Computed values

According to r2SCAN+rVV10, NaBi5Ta4O18 [Cm, no. 8] has a net magnetization of 0.00 μ_B/atom.